Simulation summary

1. ordered Zr0.5Ti0.5AgCuIn (space group #115): AM05 calculated bandgap 0.00 eV
2. Ga2AlNAs2 (space group #8): DFT-HSE06 (remark: doubtful) calculated Eg^dir 0.388 eV
3. GaAl2PAs2 (space group #156): GFN1-xTB (tight binding) mean atomic volume 22.2 A^3/atom
4. Cu2MgGeSe4 (space group #82): DFT-r2SCAN formation energy from the elements -0.57 eV atom⁻¹